First-principles data

## Y₂Ti₃O₉ (Pnma), (110) face
r2SCAN results
surface energy: 1.30 J/m²

## Ba2Ge3O8 (C2/m)
an optimally tuned hybrid with spin-orbit coupling results
calculated band gap: 5.21 eV